{"formula": "tetragonal GeTi2SiSb2", "sg": "P-4m2, tetragonal", "xc": "r2SCAN", "E_f [eV per atom]": -0.46}